Computed values

At the HSE level, a vacant silicon site (Va_Si) in 4H-carborundum (4H polytype, charge -2, spin 1, on the quasi-cubic site of Si, about Cs symmetry) (remark: such values missed their lab check; not fully relaxed; not corrected for spin contamination) shows a D_SS of 1856 MHz and a spin-spin ZFS parameter abs(E_SS) of 150 MHz.